PET-OMat-S (machine-learned potential) predicts that AgCu3 (space group R-3m) (remark: without LO-TO splitting) has a top zone-centre optical mode of 246 cm-1.

PBEsol+DMFT gives Ni2SnSb (space group P-6m2) a largest screened d-shell local moment in the paramagnetic phase of 0.067 Bohr magnetons and a maximum short-time (τ = 0) d-shell moment of 0.965 Bohr magnetons.

TM predicts that a (11-20)-oriented NaScS2 surface (space group R-3m) (7.4-Å-thick slab) (remark: doubtful: it includes the strain energy of another functional's geometry) has a surface energy of 0.90 J m⁻².

BEEF-vdW gives MnCu2Ga (space group Fm-3m) a DOS near EF (about ±0.2 eV) of 0.324 states/eV per atom, a mean Fermi velocity ⟨vF⟩ of 7.559 10⁵ m/s, a spin polarization ratio near the Fermi energy of -0.56 % and a largest on-site spin moment of 3.444 Bohr magnetons.

LDA gives a (1 1 0)-oriented thortveitite-type scandium digermanate surface (5.1-Å-thick slab) an electron affinity (EA) of 3.66 eV.

MS1 predicts that a Hg dopant on an Al site in In5AlP4As2 (space group Pm) (1 in every 4 substituted) (remark: doubtful: it includes the strain energy of another functional's geometry) has a substitutional energy of 2.28 eV.

r2SCAN gives a (3 1 1)-oriented platinum surface (3.5-Å-thick slab) a DOS near EF (about ±0.2 eV) of 1.772 states/eV per atom.

r2SCAN predicts that a Si dopant on a Pb site (2-fold site) in AuPb3 (space group I-42m) (Si doping level: 8.33%) has a cell length a of 12.02 angstrom, a unit cell dimension c of 5.951 angstrom, a ⟨dNN⟩ (dopant site, 2-fold coordination) of 2.502 angstrom and a lattice volume change on a per-atom basis of -2.308 %.

PBEsol predicts that a (1 0 0)-oriented BaMnPF surface (space group P4/nmm) (5.9-Å-thick slab) has a total magnetic moment per atom of 0.52 μB/atom.

PBEsol gives Bi substituting for Cu in CuAu-ordered CuInS2 (space group P-4m2) (1 in 8) a theoretical electronic gap between occupied and empty levels of 0.000 eV.

r²SCAN+rVV10 predicts that a (11-20)-oriented FePd3 surface (space group R-3m) (4.1-Å-thick slab) has an E_vac − EF of 4.55 eV.

PBEsol gives a (1 0 0)-oriented LaPdNiSb2 surface (space group P4/nmm) (4.6-Å-thick slab) an E_vac − EF of 4.16 eV.

PET-MAD-S 1.6 (machine-learned potential) predicts that a (1 1 0)-oriented W4Mo5 surface (space group I4/mmm) (20.0-Å-thick slab) has a surface energy of 3.15 J m⁻².

SevenNet-0 (machine-learned potential) gives Ag2BiO4 (space group I4_1/a) an incompressibility of 99 GPa.

HSE06 gives a (1 0 0)-oriented plutonium(III) oxybromide surface (space group P4/nmm) (4.0-Å-thick slab) (remark: doubtful: it includes the strain energy of another functional's geometry) a surface energy of 0.30 J m⁻².

r2SCAN predicts that a Ge dopant on an Al site in ScNiAl (space group P31m) (1 in every 9 substituted) has a substitutional energy of -0.50 eV.

CHGNet 0.3.0 (machine-learned potential) gives a (11-20)-oriented VSnO2 surface (space group R-3m) (6.1-Å-thick slab) a surface energy of 0.58 J m⁻².

MACE-MPA-0 (machine-learned potential) predicts that CaPdP (space group Pmc2_1) has a mean atomic volume of 20.1 Å³ per atom.

PBEsol predicts that the (100) surface of Cu3Al5 (space group C2/m) (9.2 Å film) has a surface energy of 1.17 J m⁻².

optB86b-vdW predicts that a (10-10)-oriented VCu2 surface (space group P6/mmm) (10.7-Å-thick slab) has a DOS near EF (about ±0.2 eV) of 0.992 states/eV per atom.

HISS predicts that a (1 0 0)-oriented BaPd2SnSb surface (space group P4/nmm) (9.3-Å-thick slab) has an E_vac − EF of 3.97 eV.

r2SCAN predicts that a Ti dopant on an In site in beta-W-type Nb3In (1 in every 8 substituted) has a cell length a of 5.297 angstrom, a ⟨dNN⟩ (dopant site, 12-fold coordination) of 2.919 angstrom and a lattice volume change on a per-atom basis of -0.540 %.

MACE-MPA-0 (machine-learned potential) gives LaNi3Zn2 (space group Cmcm) (remark: without LO-TO splitting) a top zone-centre optical mode of 275 cm-1.

PBEsol predicts that a neutral Pt antisite on the Cu site (site 3 of 3) in PtNi2Cu3 (space group Cm) (simulation box of 36 atoms) (remark: doubtful) has a spin polarization ratio near the Fermi energy of -3.76 %.

LDA predicts that a (11-20)-oriented BaNi3 surface (space group R-3m) (10.2-Å-thick slab) (remark: doubtful: it includes the strain energy of another functional's geometry) has a surface energy of 1.43 J m⁻².

SevenNet-l3i5 (machine-learned potential) predicts that Cd4FeOTe4 (space group I-4) has an elastic stiffness c44 of 15.12 GPa, a frequency of the highest optical mode at Γ in the computed cell of 319.3 cm-1, a ν (Hill average) of 0.367, a speed of sound (longitudinal, polycrystalline) of 2.918 km s⁻¹, a polycrystalline shear wave velocity of 1.339 km s⁻¹ and a Debye temperature from elastic constants of 144.5 K.

GAM gives a (1 1 0)-oriented Mn3Au4 surface (space group I4/mmm) (4.7-Å-thick slab) (remark: not the ground state) an E_vac − EF of 4.26 eV.

HSE06 predicts that Zn2NBr (space group Pna2_1) (remark: doubtful: it includes the strain energy of another functional's geometry) has an E_form of -0.48 eV/atom.

r²SCAN+rVV10 predicts that a Mn dopant on a Bi site in trirutile MgBi2O6 (1 in every 8 substituted) has a substitutional energy of -0.98 eV.

HSE06 predicts that the (11-20) surface of Rb4SeTe (space group R-3m) (5.8 Å film) has a theoretical electronic band gap of 2.27 eV.

r2SCAN gives a neutral N vacancy (next to 3 In and 1 Sc) in ScInAlN3 (space group P3m1) (pure-element reservoirs, 48-atom supercell) an E_f of 1.98 eV.

HISS+SOC gives a Ca dopant on a Ba site in Ba2Nb2O7 (space group C2/m) (1 in every 6 substituted) a theoretical width of the largest electronic gap close to EF of 6.500 eV and a theoretical electronic gap between occupied and empty levels of 6.500 eV.